r²SCAN+rVV10//rev-vdW-DF2 predicts that TiF4 adsorbed on Al-terminated Al3Ti(110) (remark: the same calculation in rev-vdW-DF2 missed its lab check) has an adsorption energy (negative values indicate binding) of -2.68 eV and an E_form (ref. Ti(s), HF(g), H2(g)) of -8.63 eV.